With LDA, we obtain for Ni2Sr3O5 [Cmmm, No. 65] (remark: doubtful: it includes the strain energy of another functional's geometry) a formation energy of -2.40 eV/atom.
Calculations on magnesium orthostannate [Cmc2_1, No. 36] with PBEsol yield a formation energy of -2.27 eV/atom.
With SCAN, we obtain for MoZrS2Te2 [P3m1, No. 156] (remark: doubtful: it includes the strain energy of another functional's geometry) a formation energy of -0.82 eV/atom.
Calculations on In2AgAu2Cu [R3m, No. 160] with r2SCAN yield a formation energy of -0.07 eV/atom.